Computed values

otherwise H-passivated Si(110) surface, reaction P(SiH3)3(g) → P(SiH3)2* + SiH3* (dissociative adsorption) at two bonded surface atoms (bare Si and bare Si), in-plane supercell area 1.25 nm²
functional: transition-state theory on rev-vdW-DF2//r²SCAN+rVV10
remark: r2SCAN+rVV10 missed its lab check on barriers
log10 of the surface reaction rate constant in s⁻¹, starting from the adsorbed state, at 400 °C: 11.9
log10 of the surface reaction rate constant in s⁻¹, starting from the adsorbed state, at 600 °C: 12.1
log10 of the surface reaction rate constant in s⁻¹, starting from the adsorbed state, at 800 °C: 12.2
log10 of the surface reaction rate constant in s⁻¹, starting from the adsorbed state, at 1000 °C: 12.3

otherwise clean Si(001)-2×1, with one Ge atom just under the site, reaction SiH2Cl* → SiHCl* + H* (decomposition of an adsorbed fragment; the group's H moves to a surface Si atom that is three or more bonds from its site, and its Si atom bonds to a surface Si atom that is two bonds from its site) at the two atoms of one dimer (Si-SiH2Cl and Si-Cl), 2.36 nm² cell
functional: transition-state theory on RPBE//r²SCAN+rVV10
remark: r2SCAN+rVV10 missed its lab check on barriers; a bare dimer is flat rather than buckled in some state; a lower path may exist; a spin crossing wasn't calculated; its electronic state is in doubt
base-10 logarithm of the barrier-crossing rate constant in s⁻¹ at 400 °C: 4.5
base-10 logarithm of the barrier-crossing rate constant in s⁻¹ at 600 °C: 6.4
base-10 logarithm of the barrier-crossing rate constant in s⁻¹ at 800 °C: 7.6
base-10 logarithm of the barrier-crossing rate constant in s⁻¹ at 1000 °C: 8.4

α-cristobalite SiO2(101) with 4.9 Si-H per nm², etch step (*O)3SiH + HF(g) + H2O(g) → (*O)3SiF + H2(g) + H2O(g) (HF replacing H, with H2O as the proton's relay), 1.63 nm² cell
functional: transition-state theory on HSE06-D3(BJ)//r²SCAN+rVV10 with a CCSD(T) cluster correction
remark: r2SCAN+rVV10 missed its lab check on barriers
log10 k (k in s⁻¹, reaction from the adsorbed state, 25 °C): -13.0
log10 k (k in s⁻¹, reaction from the adsorbed state, 250 °C): -2.8
log10 k (k in s⁻¹, reaction from the adsorbed state, 600 °C): 2.6